Computed values

compound, case, functional, remark, "log₁₀ of the reaction probability per gas-surface collision at 300 °C, without blocking by the layer"
N2H4* dissociation to 2 NH2* on Mo(321) pre-covered with 10.8 F atoms/nm², 1.11 nm² surface supercell, harmonic transition-state theory on r2SCAN+rVV10//rev-vdW-DF2, the same calculation in rev-vdW-DF2 missed its lab check on clean surfaces' barriers; any barrier to entering the layer is left out, 0.0
the reaction Rh(acac)3* → Rh(CH3C(O)CHC(CH2)O)(acac)2* + H* on Rh(211) precovered with 5.6 CO per nm², "1.78 nm² cell, acac: acetylacetonate", harmonic transition-state theory on optB88-vdW//rev-vdW-DF2, "the same calculation in rev-vdW-DF2 missed its lab check on clean surfaces' barriers; any barrier to entering the layer is left out; may be too fast, as any rise to the separated fragments isn't counted", 0.0